First-principles data

Q: What does r2SCAN meta-GGA give for an O atom (bonded to 1 In and 2 Ga at 1.82 to 2.06 Å) in glassy InGaZnO4 (non-defective cell, melt-quench realization 3) (remark: such values missed their lab check; a learned potential made the glass)?
A: The ¹⁷O C_Q is 4.59 MHz and the EFG tensor asymmetry is 0.21.